DFT results

crystal & case & functional & remark & shortest adsorbate-to-substrate C–Rh bond distance [Å] & shortest adsorbate-to-substrate O–Rh bond distance [Å] & maximum C-C bond length within the adsorbate [Å] & C–H bond distance in the adsorbate [Å] & C–O bond distance in the adsorbate [Å] \\
\hline
CHC(C)O adsorbed on Rh(211) with an O precoverage of 16.9 nm⁻² & supercell area of 1.07 nm² & rev-vdW-DF2 & the surface itself rearranges; the layer rearranges into a higher form than its reference, and a lower one may exist; an adsorbed state may be short-lived; the layer has a lower arrangement that the search missed; may include a further rebuilding of the surface; the layer is metastable & 1.94 & 2.04 & 1.48 & 1.10 & 1.30 \\